{"compound": "monoclinic AuTaSe", "space_group": "No. 12", "method": "r²SCAN+rVV10", "net moment [μB/atom]": 0.0}
{"compound": "V3Cr5Ag2", "space_group": "P4/mmm", "method": "r2SCAN", "energy of formation [eV/atom]": 0.2}
{"compound": "ZrGe", "space_group": "Pnma", "method": "r2SCAN", "net moment [μB/atom]": 0.0}
{"compound": "AsF3", "space_group": "Pnma", "method": "r²SCAN+rVV10", "calculated least direct gap [eV]": 6.37}
{"compound": "tetragonal Hf13Pd5Ag2", "space_group": "No. 123", "method": "r2SCAN", "remark": "the magnetic order is undecided", "largest atomic moment [μB]": 0.42, "magnetisation [T]": 0.03, "size of the spin polarisation at Fermi level [%]": 8, "lead of parallel spins over the best other order [meV per magnetic atom]": 0.0}
{"compound": "hexagonal Ni3Rh5", "space_group": "No. 187", "method": "r2SCAN", "volume [Å³/atom]": 13}
{"compound": "tetragonal Ti18TaFeC20", "space_group": "No. 87", "method": "r2SCAN", "remark": "the magnetic order is undecided", "largest atomic moment [μB]": 2.25, "magnetisation [T]": 0.00, "size of the spin polarisation at Fermi level [%]": 0.00, "lead of parallel spins over the best other order [meV per magnetic atom]": -3}
{"compound": "ScW2Ge", "space_group": "P-1", "method": "r2SCAN", "volume [Å³/atom]": 17}